{"compound": "diamond (carbon)", "system": "La(C) defect, charge -1", "method": "HSE06 hybrid DFT", "remark": "from a small supercell, whose images affect the defect strongly", "La–C distance to the 4 nearest C neighbors [Å]": 2.03, "longitudinal force constant ΦL(La–C) for the 4 C atoms nearest to La [eV/Å²]": 23.2}
{"compound": "4H-silicon carbide", "system": "La(Si) defect, 4H polytype, quasi-cubic (k) Si site, charge -1", "method": "r2SCAN meta-GGA", "La–C distance to the 3 nearest C neighbors [Å]": 2.31, "longitudinal force constant ΦL(La–C) for the 3 C atoms nearest to La [eV/Å²]": 10.2, "separation between lanthanum and its 4th closest neighboring carbon atom [Å]": 2.33, "bond-stretching force constant k between La and its 4th closest C atom [eV/Å²]": 9.3}